{"compound": "gaseous SrH", "system": "name: strontium monohydride", "method": "PBE0-D3(BJ)//ωB97X-D3(BJ)", "remark": "not checked against measurements", "vertical ionization energy [eV]": 5.34, "adiabatic ionization energy [eV]": 5.30, "vertical electron affinity [eV]": 0.78, "adiabatic electron affinity [eV]": 0.80, "anion vertical detachment energy [eV]": 0.83}
{"compound": "Pt_1 on clean GaN(101̄0)", "method": "r2SCAN+rVV10", "remark": "this method missed its lab check on metal adatoms", "adsorption energy from the free atom (negative if bound) [eV]": -4.079}